Simulation summary

According to transition-state theory on optB88-vdW//r²SCAN+rVV10 (no better than guessing on published processes), the initial uptake of MoCl5 after the inhibitor hexafluoroacetylacetone (enol) (100 Pa; a full layer wherever it stays) on TiN(100) (bare) versus OH-terminated a-SiO₂ at 4.1 per nm² (precursor partial pressure 10 Pa) (remark: r2SCAN+rVV10 missed its lab check on sticking probabilities; first steps on ideal surfaces, not a film's selectivity; one patch of a glass that a learned potential made; the limits are for a further step that takes 1 s or no time; the slab has a lower form; this approach missed its lab check on selectivity; uptake on SiO2 may be too low; uptake on TiN(100) may be too low) has a lower limit of the base-10 logarithm of the rate of uptake on TiN(100) relative to that on SiO₂ at 250 °C of -33.8, a lower limit of the base-10 logarithm of the rate of uptake on TiN(100) relative to that on SiO₂ at 400 °C of -27.3, a lower limit of the base-10 logarithm of the rate of uptake on TiN(100) relative to that on SiO₂ at 550 °C of -22.7, an upper bound on log10(r_TiN(100)/r_SiO₂) at 250 °C of -11.7, an upper bound on log10(r_TiN(100)/r_SiO₂) at 400 °C of -10.1 and an upper bound on log10(r_TiN(100)/r_SiO₂) at 550 °C of -8.7.